{"formula": "(111) Rb2ZrBr6 surface", "sg": "Fm-3m, no. 225", "case": "12.3 Å film", "xc": "r2SCAN+rVV10", "surface energy [J/m²]": 0.14}
{"formula": "Sc2BiSe", "sg": "R-3m", "case": "(10-10) surface, 5.7 Å film", "xc": "GGA-PBEsol", "surface energy [J/m²]": 1.04}
{"formula": "(11-20) NaLuSe2 surface", "sg": "R-3m, no. 166", "case": "6.0 Å film", "xc": "r²SCAN", "surface energy [J/m²]": 0.90}
{"formula": "CeTiGe", "sg": "I4/mmm", "case": "(001) surface, 7.9 Å film", "xc": "WC", "remark": "doubtful: it includes the strain energy of another functional's geometry", "surface energy [J/m²]": 0.84}
{"formula": "(11-20) Zr2ZnN surface", "sg": "R-3m, no. 166", "case": "6.5 Å film", "xc": "r²SCAN", "surface energy [J/m²]": 1.92}
{"formula": "(100) RaAgPoF surface", "sg": "P4/nmm, no. 129", "case": "7.0 Å film", "xc": "r²SCAN", "surface energy [J/m²]": 0.42}
{"formula": "CdO", "sg": "I4/mcm", "case": "(100) surface, 7.6 Å film", "experiment": "CdO (Fm-3m): mean surface energy = 0.5 J/m² (rough surface enthalpy from heat of dissolution of powder, heat of solution calorimetry)", "xc": "MACE-MPA-0 (machine-learned potential)", "surface energy [J/m²]": 0.48}
{"formula": "(100) Ba2SbSnP surface", "sg": "P21/m, no. 11", "case": "14.7 Å film", "xc": "r²SCAN", "surface energy [J/m²]": 0.30}
{"formula": "(110) Nb2Au3 surface", "sg": "I4/mmm, no. 139", "case": "4.1 Å film", "xc": "SevenNet-0 (machine-learned potential)", "surface energy [J/m²]": 1.20}
{"formula": "(100) Eu2CN2Cl2 surface", "sg": "C2/m, no. 12", "case": "4.7 Å film", "xc": "HSE", "remark": "doubtful: it includes the strain energy of another functional's geometry", "surface energy [J/m²]": 0.62}
{"formula": "(001) cadmium(II) telluride surface", "sg": "Pnma, no. 62", "case": "7.7 Å film", "xc": "HSE", "remark": "doubtful: the cells may differ in a second way, such as a distortion that only some of them made, so their differences needn't come from the stated change", "surface energy [J/m²]": 0.07}
{"formula": "(11-20) BaSr2Cu surface", "sg": "R-3m, no. 166", "case": "6.5 Å film", "xc": "r²SCAN", "surface energy [J/m²]": 0.47}
{"formula": "BaAs3", "sg": "P21/c", "case": "(010) surface, 3.9 Å film", "xc": "GGA-PBEsol", "surface energy [J/m²]": 0.52}
{"formula": "(100) Hg3STe2 surface", "sg": "Imm2, no. 44", "case": "6.7 Å film", "xc": "GGA-PBEsol", "surface energy [J/m²]": 0.20}
{"formula": "HgGe2S2", "sg": "R-3m", "case": "(11-20) surface, 5.4 Å film", "xc": "r²SCAN", "surface energy [J/m²]": 0.26}
{"formula": "(111) Ir3Rh surface", "sg": "Pm-3m, no. 221", "case": "8.8 Å film", "xc": "GGA-PBEsol", "surface energy [J/m²]": 2.61}
{"formula": "(11-20) Rh2Co3Ni surface", "sg": "P3m1, no. 156", "case": "7.7 Å film", "xc": "rev-vdW-DF2", "remark": "doubtful: it includes the strain energy of another functional's geometry", "surface energy [J/m²]": 2.68}
{"formula": "(110) post-perovskite calcium iridate surface", "case": "12.1 Å film", "xc": "GAM", "remark": "doubtful: it includes the strain energy of another functional's geometry", "surface energy [J/m²]": 1.27}
{"formula": "(10-11) BaCa2P2 surface", "sg": "P-3m1, no. 164", "case": "10.8 Å film", "xc": "GGA-PBEsol", "surface energy [J/m²]": 0.50}
{"formula": "BaMnFeP2", "sg": "I-4m2", "case": "(100) surface, 5.7 Å film", "xc": "MACE-MPA-0 (machine-learned potential)", "surface energy [J/m²]": 1.31}
{"formula": "CaRhSb2", "sg": "P4/nmm", "case": "(100) surface, 10.8 Å film", "xc": "PET-OMAD-S (machine-learned potential)", "surface energy [J/m²]": 0.76}
{"formula": "CdHg2ZnS4", "sg": "P3m1", "case": "(11-20) surface, 8.1 Å film", "xc": "MACE-MPA-0 (machine-learned potential)", "surface energy [J/m²]": 0.18}
{"formula": "AgIn2SbTe2", "sg": "Cmc21", "case": "(100) surface, 13.7 Å film", "xc": "PET-OMat-S (machine-learned potential)", "surface energy [J/m²]": 0.18}
{"formula": "Mg2HgZnS4", "sg": "P3m1", "case": "(11-20) surface, 6.0 Å film", "xc": "PET-MAD-S 1.6+D3(BJ) (machine-learned potential)", "surface energy [J/m²]": 0.64}
{"formula": "(010) Rb2ZnAsH surface", "sg": "P21/m, no. 11", "case": "8.4 Å film", "xc": "GGA-PBEsol", "surface energy [J/m²]": 0.44}
{"formula": "(110) NbW surface", "sg": "P4/nmm, no. 129", "case": "11.2 Å film", "xc": "LDA", "remark": "doubtful: it includes the strain energy of another functional's geometry", "surface energy [J/m²]": 3.79}
{"formula": "La3B4", "sg": "Immm", "case": "(100) surface, 4.8 Å film", "xc": "HSE", "remark": "doubtful: it includes the strain energy of another functional's geometry", "surface energy [J/m²]": 1.41}
{"formula": "(100) ordered Mn2Ga0.5Al0.5 surface", "sg": "Cmmm, no. 65", "case": "7.8 Å film", "xc": "r²SCAN", "remark": "doubtful: the reference from which the result counts may be unsound", "surface energy [J/m²]": 0.32}
{"formula": "(001) Pd6Al5 surface", "sg": "Immm, no. 71", "case": "12.9 Å film", "xc": "r²SCAN", "surface energy [J/m²]": 1.36}
{"formula": "Ti3Ir2In3", "sg": "P-62m", "case": "(10-10) surface, 12.6 Å film", "xc": "r2SCAN+SOC", "remark": "doubtful: it includes the strain energy of another functional's geometry", "surface energy [J/m²]": 1.87}
{"formula": "(101) CaY2Zn2 surface", "sg": "P4/mbm, no. 127", "case": "11.8 Å film", "xc": "HSE", "remark": "doubtful: it includes the strain energy of another functional's geometry", "surface energy [J/m²]": 0.97}
{"formula": "(100) HfCo4Ge6 surface", "sg": "I-42m, no. 121", "case": "9.2 Å film", "xc": "HSE03", "remark": "doubtful: it includes the strain energy of another functional's geometry", "surface energy [J/m²]": 1.76}